Task: estimate the LAK on r2SCAN geometries result for an In atom (bonded to 5 O; 2.78 Å from the defect) at interstitial H (charge +1; as a hydroxyl; nearest metals Ga at 2.4 Å, Ga at 2.6 Å, In at 2.7 Å, In at 2.8 Å and In at 2.8 Å) in glassy InGaZnO4 (remark: such values missed their lab check, which had only other elements; a learned potential made the glass).
Answer: ¹¹⁵In nuclear quadrupole coupling constant (C_Q) 260 MHz